Simulation summary

Formula	Space group	Case	Method	Remark	Energy of formation [eV]
Al₆Ga	C2/m, #12	neutral Ga-on-Al antisite defect (GaAl) (next to 10 Al and 2 Ga), in the aluminum-rich limit, using a cell of 35 atoms	DFT-PBEsol	-	0.04
AlSrGeH	P3m1, #156	neutral vacancy on the Sr sublattice (VSr), 36-atom cell, μi = μi(pure element)	DFT-r2SCAN	-	4.77
lithium antimonide (Li₃Sb)	Fm-3m, #225	neutral vacancy on the Li sublattice (VLi) (next to 8 Li), in the lithium-rich limit, using a cell of 64 atoms	DFT-PBEsol	doubtful	0.80
IrNbTa₂	Fm-3m, #225	neutral vacancy on the Ta sublattice (VTa), 32-atom cell, μi = μi(pure element)	PET-MAD-S 1.6 (machine-learned potential)	-	2.35